Computed values

PaSn$_{4}$ (P4/mmm); PBEsol; net moment: 0.0 μB/atom
copper disulfide (CuS$_{2}$) (R3m); rev-vdW-DF2; net moment: 0.0 μB/atom
Cs$_{2}$LuGaO$_{4}$ (P1); r²SCANh; net moment: 0.0 μB/atom
MgZn$_{2}$P$_{2}$ (P-3m1); r2SCAN; net moment: 0.0 μB/atom
molybdenum trioxide (MoO$_{3}$) (Pmc2$_{1}$); r²SCAN+U; net moment: 0.0 μB/atom
titanium niobium oxide (TiNb$_{2}$O$_{7}$) (P1); HSE06; net moment: 0.0 μB/atom
Y$_{5}$Pd$_{2}$Bi (I4/mcm); r2SCAN; net moment: 0.0 μB/atom
YAlB4 (Pbam); r²SCAN+rVV10; net moment: 0.0 μB/atom
neodymium oxyfluoride (NdOF) (Pnma); r²SCAN+rVV10 (remark: 4f moments left out); net moment: 0.0 μB/atom
YMo$_{2}$Al$_{4}$B (I4/mmm); r2SCAN; net moment: 0.2 μB/atom
Mg(OH)Br (P3m1); HSE06+D3; net moment: 0.0 μB/atom
Ba$_{2}$SrAu$_{2}$Al$_{2}$O$_{5}$ (P1); r2SCAN; net moment: 0.0 μB/atom
nitrogen trifluoride (NF$_{3}$) (P6$_{3}$mc); HSE06+D3; net moment: 0.0 μB/atom
TlLuAu$_{2}$Br$_{6}$ (P1); HSEsol; net moment: 0.0 μB/atom
K$_{2}$Cu$_{3}$(SeO$_{3}$)$_{4}$ (C2/m); r²SCAN+U; net moment: 0.0 μB/atom
Al$_{3}$B$_{8}$ (Pmmm); r2SCAN; net moment: 0.0 μB/atom
MgBe2Al2N4 (P-3m1); HSE06; net moment: 0.0 μB/atom
La2W3O12 (C2/c); r²SCAN+U; net moment: 0.0 μB/atom
ordered In$_{0.5}$Ga$_{0.5}$N (I-42d); HSE06; net moment: 0.0 μB/atom
Ti$_{4}$GeB$_{4}$N (P-6m2); r2SCAN; net moment: 0.0 μB/atom
Ga$_{4}$GeN$_{5}$ (I-4); r²SCAN+rVV10; net moment: 0.0 μB/atom
CsZnSF (Cmcm); HSE06; net moment: 0.0 μB/atom
W2ReTc (Fm-3m); r2SCAN; net moment: 0.0 μB/atom
Ba$_{4}$CdSb$_{3}$O$_{12}$ (Im-3m); PBEsol; net moment: 0.0 μB/atom
Lu2Cu2O5 (Pna21); r2SCAN; net moment: 0.0 μB/atom
Li$_{16}$Cu$_{32}$GaGe$_{3}$Si$_{12}$ (Im-3m); PBEsol; net moment: 0.0 μB/atom
ordered Ge$_{0.75}$Si$_{0.25}$ (I-42d); r2SCAN; net moment: 0.0 μB/atom
KCu$_{3}$O$_{4}$ (P4/mmm); r²SCAN+U; net moment: 0.0 μB/atom
HgGaAlGeAs4 (I-4); r2SCAN; net moment: 0.0 μB/atom
Ti$_{5}$VC$_{4}$ (C2/m); r2SCAN; net moment: 0.0 μB/atom
Ge3Se2I2 (R-3m); r²SCAN+rVV10; net moment: 0.0 μB/atom
CsCuO$_{2}$ (I4$_{1}$/amd); r²SCAN+U; net moment: 0.0 μB/atom